- alpha-Al2O3 in R-3c, C on O's site next to Ge on Al's site, charge +1, spin 1, about C1 symmetry, nucleus: Al with 5 O at 1.79 to 1.99 Å and 1 C at 2.19 Å, 2.19 Å from the atom with the most spin: r2SCAN on HSE06 geometries (remark: the sign means little, as η is near 1) quadrupole coupling eQVzz/h of ²⁷Al 3.89 MHz
- interphase-boundary diffusion of Zn along coincidence-matched Rh(111)/Al-terminated α-Al2O3(0001), 3:1 surface unit cells, twist angle 30°, in-plane strain in Al2O3 of -2.2% and -2.2%: r²SCAN (remark: this method missed its lab check; an idealized interface; the cell's two interfaces act on each other across the thin layer) activation energy including any defect formation (along [-101]) 2.09 eV, activation energy including any defect formation (along [1-21]) 2.09 eV, activation energy in the easiest direction minus the bulk's -1.39 eV, activation energy in the easiest direction minus the bulk's, plus the segregation energy -1.68 eV